Computed values

hydroxylated (001) surface of monoclinic ZrO2 with 7.5 bridging OH groups per nm², band of the bend of OH bonded to two Zr (the highest in wavenumber of 4 such; one mode per cell) at the reacting site after the step O-H* + MoO2Cl2 → O-MoO2Cl* + HCl, 1.1 nm² surface cell | r2SCAN+rVV10 (remark: not checked against measurements; the product may have lower forms) | IR intensity per cell from the dynamic dipole normal to the surface: 0.4 km/mol
amorphous In-Ga-Zn oxide (In:Ga:Zn = 1:4:1), In atom (neighbours O at 2.05, 2.11, 2.12, 2.16 and 2.19 Å; nearest metal Zn at 2.91 Å), defect-free, quenched sample 8 | HSE06 ΔSCF on r2SCAN geometries (remark: not checked against measurements; a learned potential made the glass) | core-electron binding energy shift ΔCEBE of In 3d from the In mean in the defect-free film: -0.37 eV
C (space group #227), nitrogen on a lattice site next to a vacancy (NC–VC), total magnetic moment 0 μB for q = +1 and 1 μB for q = 0 | DD-r2SCAN (remark: may be a broken-symmetry spin state) | mass-weighted atomic displacement between the relaxed +1 and 0 charge states: 0.34 amu^½ Å | largest single-atom relaxation between charge states +1 and 0: 0.04 Å
amorphous indium gallium zinc oxide with an atomic ratio of In:Ga:Zn = 3:1:1, O atom (bonded to 3 In and 1 Zn; to 3 In without the defect; 3.10 Å from the defect) at an O vacancy holding one H (charge -1; as H on metal; the missing O was bonded to 4 In; nearest metals In at 2.1 Å, In at 2.1 Å, In at 2.5 Å, In at 2.6 Å and In at 2.8 Å) | HSE06 on r2SCAN geometries (remark: such values missed their lab check; a learned potential made the glass; it may ionize in a larger cell; metals trap two of the electrons, and in HSE06 such forms are almost never as stable as charge +1) | nuclear quadrupole coupling constant C_Q of ¹⁷O: 4.65 MHz
amorphous InGaZnO4 of low density (5.24 g/cm³), O atom (bonded to 2 In, 1 Ga and 1 Zn; 2.93 Å from the defect) at an O vacancy (charge +2; the missing O was bonded to 1 In, 1 Ga and 1 Zn; nearest metals Ga at 2.4 Å, In at 2.5 Å, Zn at 2.6 Å, Ga at 2.8 Å and Zn at 3.3 Å) | DFT (r2SCAN) (remark: such values missed their lab check; a learned potential made the glass) | nuclear quadrupole coupling constant C_Q of ¹⁷O: 3.01 MHz | EFG asymmetry parameter η: 0.38
gallium zinc oxide (amorphous, 5 Ga per 1 Zn), O atom (bonded to 4 Ga; 3.04 Å from the defect) at an O vacancy holding one H (charge -1; as H on metal; the missing O was bonded to 2 Ga and 1 Zn; nearest metals Ga at 1.4 Å, Ga at 1.8 Å, Zn at 2.8 Å, Ga at 3.2 Å and Ga at 3.3 Å) | DFT (r2SCAN) (remark: such values missed their lab check; a learned potential made the glass; metals trap two of the electrons) | nuclear quadrupole coupling constant C_Q of ¹⁷O: 2.39 MHz | EFG asymmetry parameter η: 0.49
gas-phase protolysis Pt(MeCp)(CH3)3 + CH3C(O)OH → Pt(CH3C(O)O)(MeCp)(CH3)2 + CH4 | PW6B95-D3(BJ)//ωB97X-D3(BJ) (remark: the same calculation in ωB97M-V missed its lab check on activation energies) | activation enthalpy at 298 K relative to the separated reactants on the singlet surface: 123.4 kJ/mol
the reaction Si3H8* + Cl* → SiH3SiH2SiH2* + HCl* on Ni/Si-terminated NiSi(111) precovered with 6.9 Cl per nm², 1.16 nm² cell | rev-vdW-DF2 (remark: the surface itself rearranges) | Si-H bond length in the transition state (breaking bond): 1.96 Å | d(H–Cl) at the transition state for the incipient bond: 1.57 Å | magnitude of the TS imaginary frequency with the slab atoms held fixed: 763 cm-1 | q_Bader(ads) at the TS: -0.19 e | ZPE correction to the forward barrier: -0.13 eV